Calculated properties

## ZB GaAs, vacancy-Be pair (V_As–Be_Ga), charge -1, spin 1/2, about Cs symmetry, nucleus: As with 4 Ga at 2.44 to 2.49 Å, 2.49 Å from the atom with the most spin, mean of 2 alike
r2SCAN on HSE06 geometries results
remark: this charge is never the stable one; the isotropic part lacks core polarization; in a test radical the isotropic part was over 25% off the all-electron value
⁷⁵As isotropic hfcc: 126 MHz
axial hyperfine interaction parameter b for ⁷⁵As (where A∥ = a + 2b): 16.9 MHz